DFT results

Compound & Symmetry & Functional & Result \\
\hline
RbPtTl & P2₁/m & r²SCAN & density 8.20 g/cm³; energy above competing phases -4 meV/atom; states at Fermi level 0.19 per eV per atom \\
Y₂MgZn₂ & P4/mbm & r²SCAN & density 4.75 g/cm³; cohesive energy 2.92 eV/atom; states at Fermi level 0.71 per eV per atom \\